First-principles data

At the PBEsol on r2SCAN geometries level, cobalt diffusion by exchange with a vacancy in RuAl (Pm-3m) (substitutional on the Ru site, paired with V_Ru) (remark: the same calculation in r2SCAN missed its lab check; an upper bound) shows a diffusion activation energy at constant vacancy concentration of 2.34 eV.